With DFT (r2SCAN), we obtain for In4PAsSb2 in Pmm2 (+1% biaxial strain in the (001) plane, other dimensions held) a strain energy per atom of 2.054 meV atom⁻¹ and an avg. in-plane stress (+ = tension) of 1.042 GPa.